{"compound": "rhombohedral Mg₂IrAl₃", "space_group": "#166", "system": "neutral Mg-on-Al antisite, 24-site supercell", "method": "PBEsol", "density of states within about 0.4 eV of the Fermi level [states/eV per atom]": 0.339}
{"compound": "Y3GeTe2", "space_group": "C2/m", "system": "Cl substituting for Te (site 1 of 3), 1 in 12", "method": "HSE06", "density of states within about 0.4 eV of the Fermi level [states/eV per atom]": 0.301}
{"compound": "Sr3NiAg", "space_group": "P-1", "system": "neutral Ag interstitial, 30-atom cell", "method": "PBEsol", "density of states within about 0.4 eV of the Fermi level [states/eV per atom]": 0.821}
{"compound": "orthorhombic Sc₄Cu₄Al₄InSn₃", "space_group": "#71", "method": "r2SCAN", "density of states within about 0.4 eV of the Fermi level [states/eV per atom]": 0.370, "energy of mixing from ScCuAlSn and ScCuAlIn in the Pmmm structure [meV/atom]": -4.686}
{"compound": "Ca3Cu8Ga3", "space_group": "P-1", "system": "neutral Ca vacancy (4-fold site), 28-atom cell", "method": "PBEsol", "density of states within about 0.4 eV of the Fermi level [states/eV per atom]": 0.426}
{"compound": "trigonal Ti₃MoAl₂", "space_group": "#164", "system": "neutral Ti-on-Mo antisite, 54-site supercell", "method": "HISS", "density of states within about 0.4 eV of the Fermi level [states/eV per atom]": 0.366}
{"compound": "TiMo3Se6Te2", "space_group": "Imm2", "system": "P substituting for Se (next to 3 Mo), 1 in 12", "method": "LDA", "density of states within about 0.4 eV of the Fermi level [states/eV per atom]": 0.490}
{"compound": "tetragonal PtPd₉Au₂", "space_group": "#123", "system": "Pd-site Cu (site 2 of 4), 1 of 18 replaced", "method": "r2SCAN+rVV10+SOC", "density of states within about 0.4 eV of the Fermi level [states/eV per atom]": 1.291}
{"compound": "orthorhombic AuCu₂Sn", "space_group": "#38", "system": "Cu-site Li (site 2 of 3), 25% Li doping", "method": "PBEsol", "density of states within about 0.4 eV of the Fermi level [states/eV per atom]": 0.269}
{"compound": "tetragonal BaRh₂Ge₂", "space_group": "#139", "system": "Ge-site As, 25% As doping", "method": "HSE12s", "density of states within about 0.4 eV of the Fermi level [states/eV per atom]": 0.299}
{"compound": "CaRhAsF", "space_group": "P4/nmm", "system": "neutral Ca vacancy, 32-atom cell", "method": "r2SCAN+SOC", "density of states within about 0.4 eV of the Fermi level [states/eV per atom]": 0.332}
{"compound": "trigonal TaSi₂", "space_group": "#153", "system": "Si-site Ru, 1 of 18 replaced", "method": "r2SCAN+SOC", "density of states within about 0.4 eV of the Fermi level [states/eV per atom]": 0.354}
{"compound": "Fe3CoPd2Ni6", "space_group": "Pm", "system": "neutral Ni-on-Pd antisite (next to 2 Co, 4 Fe, 4 Ni and 2 Pd), 24-atom cell", "method": "PBEsol", "density of states within about 0.4 eV of the Fermi level [states/eV per atom]": 0.825, "spin polarisation near the Fermi level [%]": -56.54, "net spin moment of the cell [μB]": 29.8, "largest spin moment on one atom [μB]": 2.965}
{"compound": "tetragonal CaTiNbIr₂", "space_group": "#119", "system": "neutral Ca vacancy, 25-site supercell", "method": "r2SCAN", "density of states within about 0.4 eV of the Fermi level [states/eV per atom]": 0.661}
{"compound": "Cr3Si-type Mo₃Pt", "system": "Pt-site As, 6.25% As doping", "method": "r2SCAN", "density of states within about 0.4 eV of the Fermi level [states/eV per atom]": 0.942}
{"compound": "triclinic Co₂NiPd₂Pt₅Cu₆", "space_group": "#1", "method": "HSE06", "density of states within about 0.4 eV of the Fermi level [states/eV per atom]": 0.362, "spin polarisation near the Fermi level [%]": -10.63, "largest spin moment on one atom [μB]": 2.435}
{"compound": "hexagonal BaY₃Ru", "space_group": "#194", "method": "rMS-RPBEl", "density of states within about 0.4 eV of the Fermi level [states/eV per atom]": 0.973}
{"compound": "orthorhombic Pd₃S", "space_group": "#63", "method": "PBEsol", "density of states within about 0.4 eV of the Fermi level [states/eV per atom]": 0.540}
{"compound": "hexagonal TiMoS₂Te₂", "space_group": "#187", "system": "Mo-site In, 1 of 4 replaced", "method": "vdW-DF-cx", "density of states within about 0.4 eV of the Fermi level [states/eV per atom]": 0.688}
{"compound": "tetragonal YVGe", "space_group": "#129", "method": "HSE06", "density of states within about 0.4 eV of the Fermi level [states/eV per atom]": 0.406, "spin polarisation near the Fermi level [%]": 39.54, "largest spin moment on one atom [μB]": 0.201}
{"compound": "cubic Y₄O", "space_group": "#221", "system": "Y-site Lu (12-fold site), 1 of 32 replaced", "method": "PBEsol", "density of states within about 0.4 eV of the Fermi level [states/eV per atom]": 1.111}
{"compound": "AgTlS2", "space_group": "C2/m", "method": "WC", "density of states within about 0.4 eV of the Fermi level [states/eV per atom]": 0.463}
{"compound": "Sr5Au4Ge", "space_group": "P4/mmm", "method": "PBEsol", "density of states within about 0.4 eV of the Fermi level [states/eV per atom]": 0.542}
{"compound": "monoclinic Ag₂GaAl₆", "space_group": "#12", "method": "rMS-RPBEl", "density of states within about 0.4 eV of the Fermi level [states/eV per atom]": 0.409}
{"compound": "monoclinic Ni₃Co₂Pt", "space_group": "#6", "method": "HSE06", "density of states within about 0.4 eV of the Fermi level [states/eV per atom]": 0.282, "spin polarisation near the Fermi level [%]": -24.13, "largest spin moment on one atom [μB]": 2.251}
{"compound": "Ti3MoCo2Si3", "space_group": "Amm2", "system": "Nb substituting for Ti (site 2 of 2), 1 in 12", "method": "HSE12s", "density of states within about 0.4 eV of the Fermi level [states/eV per atom]": 0.347}
{"compound": "MgCoGe", "space_group": "P4/nmm", "method": "HISS", "density of states within about 0.4 eV of the Fermi level [states/eV per atom]": 0.266}
{"compound": "tetragonal Fe₅CoPd₂Ni₂", "space_group": "#123", "method": "PBEsol", "density of states within about 0.4 eV of the Fermi level [states/eV per atom]": 0.907, "spin polarisation near the Fermi level [%]": -49.95, "shear modulus (Hill average) [GPa]": 76.62, "Young's modulus (Hill average) [GPa]": 204.3, "elastic constant C11 [GPa]": 325.5, "elastic constant C12 [GPa]": 84.26}
{"compound": "ZrTi2Te6", "space_group": "P-31m", "method": "LDA", "density of states within about 0.4 eV of the Fermi level [states/eV per atom]": 0.486}
{"compound": "LaPtBN", "space_group": "P4/nmm", "system": "Y substituting for La, 1 in 8", "method": "PBEsol", "density of states within about 0.4 eV of the Fermi level [states/eV per atom]": 0.292}
{"compound": "rhombohedral Zr₃C₂", "space_group": "#166", "system": "neutral C vacancy, 35-site supercell", "method": "HSE06", "density of states within about 0.4 eV of the Fermi level [states/eV per atom]": 0.427}
{"compound": "monoclinic V₁₁Fe", "space_group": "#12", "system": "neutral vanadium vacancy (site 4 of 5), 24-site supercell", "method": "HSE06", "density of states within about 0.4 eV of the Fermi level [states/eV per atom]": 1.021}